Calculated properties

We ran HSE06@PBE on the (11-20) surface of InAlPAs (P3m1) (4.1 Å film) and found that its computed direct gap Eg,dir is 2.713 eV. We ran DFT-r2SCAN on HfZr3O8 (I-42m) and found that its lattice constant a is 5.081 angstrom and its unit cell dimension c is 10.43 angstrom. When the tetragonal MgTaNbO6 (100) surface (P-42_1m) (9.5 Å film) is calculated with SCAN, the IP is 8.3 eV. When the rhombohedral Ga2Al3As4Sb (11-20) surface (R3m) (8.1 Å film) is calculated with DFT-r2SCAN (remark: doubtful: it includes the strain energy of another functional's geometry), the specific surface energy is 0.7 J/m². When a neutral missing oxygen atom (next to 2 Ta) in tetragonal Ba2TiTaO6 (P4/mmm) (30-atom cell) is calculated with DFT-PBEsol (remark: doubtful: the average over energy may be far from the value at the Fermi level itself, and can even change the other way), the D(E) averaged from about 0.4 eV below to about 0.4 eV above EF is 0.283 states/eV per atom. We ran DFT-PBEsol on the (110) facet of tetragonal NbP (niobium monophosphide) (I4_1md) (10.6 Å film) and found that its specific surface energy is 2.5 J/m². When the 2H-copper indium oxide (11-20) surface (8.3 Å film) is calculated with DFT-PBEsol, the IP is 4.6 eV. We ran PBE+D3(BJ) on TaNbWSe6 (Cm) and found that its formation energy from the elements is -0.7 eV/atom. When the (11-20) surface of MoSiC2 (P3m1) (7.7 Å film) is calculated with r²SCAN+rVV10, the D(E) averaged from about 0.2 eV below to about 0.2 eV above EF is 0.455 states/eV per atom. We ran SevenNet-l3i5+D3(BJ) (machine-learned potential) on the α-cristobalite germanium oxide (001) surface (P4_12_12) (5.5 Å film) and found that its specific surface energy is 1.6 J/m². When monoclinic Na3Y3Se5S (Cm) is calculated with rVV10 (remark: doubtful: it includes the strain energy of another functional's geometry), the mixing enthalpy with respect to R-3m NaYS2 and R-3m NaYSe2 is 3.286 meV atom⁻¹. When the monoclinic ordered Hf0.5Zr0.5Se2 (010) surface (P2_1/m) (4.0 Å film) is calculated with DFT-PBE, the IP is 6.0 eV. We ran revPBE on orthorhombic IrCo2Ni (Pmmm) (remark: not the ground state) and found that its D(E) averaged from about 0.2 eV below to about 0.2 eV above EF is 1.513 states/eV per atom, its Fermi velocity averaged over the Fermi surface is 2.422 10⁵ m/s, its spin polarisation in the vicinity of the Fermi level is -28.72 % and its largest single-site spin moment (m_max) is 1.611 μ_B. When the (010) surface of InAl3As4 (Cm) (8.2 Å film) is calculated with DFT-PBEsol, the electron affinity χ is 4.2 eV. We ran DFT-PBE on a neutral missing silicon atom in orthorhombic magnesium silicon nitride (Pna2_1) (32-atom cell) (remark: doubtful: the moment doesn't fit the electron count, so bands are partly filled on this k-mesh) and found that its total spin moment ms of the cell is 2.989 μ_B and its largest single-site spin moment (m_max) is 0.768 μ_B. When a 2D sheet of monoclinic ordered WS1.5Se0.5 (Cm) (2 layers) is calculated with PBE+D3(BJ) (remark: doubtful), the IP is 4.8 eV.